Calculated properties

amorphous HfO2 bearing 6.7 fluorine atoms per square nanometer, N atom (bonded to N, and to Hf of the surface) of intact adsorbed N2, adsorbed at a surface density of 0.84 × 10¹⁴ per cm² by r²SCAN+rVV10 (remark: one small patch, and a learned potential made the glass; the surface is metastable, as it has a lower form) => N–N bond length 1.09 Å, N(adsorbate)-Hf(surface) bond distance 2.53 Å, height h above the top non-H atom of the adsorbate-free slab -0.2 Å
theta-aluminum(III) oxide, N-N pair (NO–NO), q = +2, 3-fold coordinated O site, Ci symmetry by RPBE at r²SCAN's lattice => N-N bond distance at the defect site 1.275 Å
cubic yttrium sesquioxide, N-N pair (NO–NO), defect charge +2, C2 point symmetry by HSE06 at r²SCAN's lattice => N-N bond distance at the defect site 1.267 Å
aluminium nitride (AlN), N-N pair (N_i–N_i), defect charge 0, C1 point symmetry by RPBE at r²SCAN's lattice => smallest bond length r(N–N) in the defect center 1.264 Å